Calculated properties

Task: estimate the HSE06 ΔSCF on r2SCAN+rVV10 geometries result for an O atom (in O4Ru; bonded to Ru, and to C of the surface) of reacted RuO4 (turned into CH3O4Ru (with CH3 from the slab, on Si)) on amorphous SiO2 with 2.1 OSiMe3 and 2.1 OH per nm² (coverage 0.69 per nm²) (remark: its lab check passed, but had no case like this; one small patch, and a learned potential made the glass; the surface is metastable, as it has a lower form; other products may be lower).
Answer: binding energy Eb of the oxygen 1s level with respect to the vacuum level of the surface without adsorbates (calibrated to one measured line) 536.98 eV and XPS chemical shift of O 1s from the substrate component -0.56 eV